Calculated properties

With HSE, we obtain for a (100)-oriented orthorhombic Hf3NiGe2 surface (space group Pnma) (10.6-Å-thick slab) an E_vac − EF of 4.27 eV.
Calculations on a (110)-oriented tetragonal Mg2SeTe surface (space group P4/mmm) (17.1-Å-thick slab) with r²SCAN yield an E_vac − E_VBM of 5.38 eV.
Calculations on monoclinic Ti4S6TeSe (space group Cm) with rev-vdW-DF2 yield a volume per atom of 20.3 Å³/atom.
With HSE, we obtain for a (100)-oriented monoclinic CaNi3Sb2 surface (space group C2/m) (21.3-Å-thick slab) a calculated band gap Eg of 0.00 eV.
With HSE, we obtain for a Zr-for-Ta substitution (8-fold site) in monoclinic Ta2NbW4 (space group Cm) (sublattice concentration 1/8) (remark: doubtful: it includes the strain energy of another functional's geometry) a substitutional energy of 1.04 eV.
With HSE, we obtain for a (100)-oriented tetragonal Y3Pd2 surface (space group P4/mbm) (15.4-Å-thick slab) an E_vac − EF of 3.26 eV.
Calculations on an Al-for-Fe substitution (site 2 of 2) in hexagonal MnFe6Ga (space group P-6m2) (sublattice concentration 1/18) with HSE yield an average DOS within approximately ±0.4 eV of the Fermi level of 0.345 states/eV per atom, a spin polarisation near the Fermi level of -33.86 %, a net spin magnetization integrated over the cell of 58.21 μ_B and a largest atomic spin magnetic moment of 3.826 μ_B.
Calculations on a neutral S vacancy (site 2 of 4) in monoclinic KCr5S8 (space group C2/m) (28 atoms per supercell) with PBEsol+DMFT (remark: not the ground state) yield a largest paramagnetic-state d-shell local moment at long times of 3.316 μ_B and a maximum instantaneous local moment of a d shell of 3.524 μ_B.